Simulation summary

## NiMnF4 [Cmmm]
HSE06 results
largest atomic magnetic moment: 4.27 Bohr magnetons
magnetic polarization J: 0.48 T

## Bi₂CdEu₂ [Cmc2₁, No. 36]
r2SCAN+rVV10 results
remark: the magnetic order is undecided
largest atomic magnetic moment: 6.92 Bohr magnetons
magnetic polarization J: 1.01 T
Fermi-level spin polarization magnitude: 99 %
energy of the lowest non-ferromagnetic order relative to the ferromagnetic state: 3 meV per magnetic atom

## CoBa₂N₂ [I4/mmm, No. 139]
PBE results
largest atomic magnetic moment: 0.75 Bohr magnetons
magnetic polarization J: 0.00 T
Fermi-level spin polarization magnitude: 0.0 %
energy of the lowest non-ferromagnetic order relative to the ferromagnetic state: -0.5 meV per magnetic atom

## NbFeSr₂O₆ [C2/m, No. 12]
r²SCAN results
largest atomic magnetic moment: 3.93 Bohr magnetons
magnetic polarization J: 0.00 T
energy of the lowest non-ferromagnetic order relative to the ferromagnetic state: -34 meV per magnetic atom

## Cu3Au-type InLa₃
r²SCAN results
largest atomic magnetic moment: 0.21 Bohr magnetons
magnetic polarization J: 0.08 T
Fermi-level spin polarization magnitude: 16 %
energy of the lowest non-ferromagnetic order relative to the ferromagnetic state: 2 meV per magnetic atom

## Mn₃Mo₃B₈ [Pmm2, No. 25]
r²SCAN results
remark: the magnetic order is undecided
largest atomic magnetic moment: 2.49 Bohr magnetons
magnetic polarization J: 0.00 T
Fermi-level spin polarization magnitude: 0.0 %
energy of the lowest non-ferromagnetic order relative to the ferromagnetic state: -1 meV per magnetic atom

## KNaNi2F6 [Fm-3m]
PBE results
largest atomic magnetic moment: 1.55 Bohr magnetons
magnetic polarization J: 0.00 T
energy of the lowest non-ferromagnetic order relative to the ferromagnetic state: -199 meV per magnetic atom

## Mn3Ni5Be8 [I4/mmm]
r2SCAN+rVV10 results
largest atomic magnetic moment: 3.34 Bohr magnetons
magnetic polarization J: 0.00 T
Fermi-level spin polarization magnitude: 0.0 %
energy of the lowest non-ferromagnetic order relative to the ferromagnetic state: -40 meV per magnetic atom